MoCl3 adsorbed on the Mo(110) surface was studied in detailed balance with unit sticking on optB88-vdW//rev-vdW-DF2 (remark: the same calculation in rev-vdW-DF2 missed its lab check on binding energies; some starts fell apart, so it may be short-lived), where its log₁₀ of the desorption rate coefficient in s⁻¹ at 200 °C equals -32.3, its log₁₀ of the desorption rate coefficient in s⁻¹ at 300 °C equals -23.5 and its log₁₀ of the desorption rate coefficient in s⁻¹ at 400 °C equals -17.4.